Compound, Space group, System, Method, Remark, Surface formation energy [J/m^2], expt.
CaHOF, Pmn21, "(100) surface, 10.6 Å film", HSE06, -, 0.77, -
(0 0 1) BaCdO2 surface, "Pnma, #62", slab thickness = 11.9 Å, r2SCAN, -, 0.92, -
CsHO, Pnma, "(010) surface, 8.6 Å film", r2SCAN, -, 0.32, -
(0 1 0) iridium monosilicide surface, "P21/c, #14", slab thickness = 20.5 Å, PBEsol, -, 2.27, -
Rh3Pd, P4/mmm, "(110) surface, 3.8 Å film", r2SCAN+SOC, doubtful: it includes the strain energy of another functional's geometry, 2.39, -
Ti3Co2Cu, P4/mmm, "(110) surface, 4.2 Å film", EAM (force field), -, 1.68, -
(1 1 0) In2Ge surface, "Fm-3m, #225", slab thickness = 7.2 Å, WC, doubtful: it includes the strain energy of another functional's geometry, 0.51, -
(1 0 1) Hf4FeSi surface, "P4/mcc, #124", slab thickness = 6.1 Å, r2SCAN+rVV10, -, 2.33, -
(0 1 0) ZrCoGe surface, "Pnma, #62", slab thickness = 3.9 Å, HSE06, doubtful: it includes the strain energy of another functional's geometry, 2.19, -
(11-20) Co5Pd3 surface, "R3m, #160", slab thickness = 6.5 Å, r2SCAN, -, 1.86, -
(0001) TaZn3 surface, "P63/mmc, #194", slab thickness = 20.0 Å, PBEsol, -, 2.03, -
(10-11) magnesium hafnate surface, "R-3, #148", slab thickness = 13.1 Å, SevenNet-l3i5 (machine-learned potential), -, 1.39, -
(0 0 1) FeAlGe surface, "P4/nmm, #129", slab thickness = 21.9 Å, r2SCAN, -, 1.48, -
(0 1 0) AuAg4In surface, "Cmmm, #65", slab thickness = 12.5 Å, PBEsol, -, 1.18, -
(1 1 0) Ti5MoZn4 surface, "P4/mmm, #123", slab thickness = 6.7 Å, PBEsol, -, 2.11, -
(0001) Mg3YSc3 surface, "P63/m, #176", slab thickness = 5.2 Å, PET-OMAD-S (machine-learned potential), -, 0.97, -
(1 0 0) orthorhombic ruthenium diboride surface, -, slab thickness = 14.3 Å, HSE06, doubtful: it includes the strain energy of another functional's geometry, 2.84, -
(0 0 1) LaBrI2 surface, "P21/m, #11", slab thickness = 22.5 Å, r2SCAN+SOC, doubtful: it includes the strain energy of another functional's geometry, 0.05, -
(10-10) MgAl2B6 surface, "P6/mmm, #191", slab thickness = 4.5 Å, SevenNet-l3i5 (machine-learned potential), -, 2.54, -
(1 1 0) LaTa2Fe3 surface, "P4/mmm, #123", slab thickness = 4.3 Å, HISS, doubtful: it includes the strain energy of another functional's geometry, 0.68, -
(1 0 0) In2AlAsSb2 surface, "I-4m2, #119", slab thickness = 6.6 Å, r2SCAN, -, 0.57, -
La3ZnIn2, P-3m1, "(10-10) surface, 4.7 Å film", MACE-MPA-0 (machine-learned potential), -, 0.78, -
(1 0 0) RbAu2PSe4 surface, "I222, #23", slab thickness = 12.8 Å, r2SCAN, -, 0.25, -
(1 1 1) body-centered cubic vanadium surface, -, slab thickness = 3.4 Å, r2SCAN, -, 2.71, "V (bcc, Im-3m): mean surface energy = 2.5 J/m²"
(1 1 0) Sr2RuH6 surface, "Fm-3m, #225", slab thickness = 10.6 Å, HSE06, -, 0.74, -
(1 0 0) Pt5Cu4 surface, "I4/mmm, #139", slab thickness = 12.1 Å, MACE-MPA-0 (machine-learned potential), -, 1.64, -
PdGa, P213, "(001) surface, 7.3 Å film", HSE06, doubtful: it includes the strain energy of another functional's geometry, 1.16, -
CaHfNi2, P4/mmm, "(110) surface, 9.1 Å film", PBEsol, -, 1.25, -
(1 1 0) LaRhGe surface, "C2/m, #12", slab thickness = 8.2 Å, r2SCAN+SOC, -, 1.38, -
(0 1 0) InAl2P2Sb surface, "Imm2, #44", slab thickness = 12.4 Å, HSE06, -, 0.68, -
(1 1 0) Y4AgZn surface, "P4/mmm, #123", slab thickness = 12.5 Å, PET-OMAD-S (machine-learned potential), -, 0.93, -
Ti2MoC3, Pnma, "(001) surface, 4.6 Å film", HSEsol, doubtful: it includes the strain energy of another functional's geometry, 3.98, -